First-principles data

| Formula | Space group | Functional | Total magnetic moment per atom [μ_B/atom] |
|---|---|---|---|
| CuMg6ZnO8 | No. 123 | r2SCAN | 0.06 |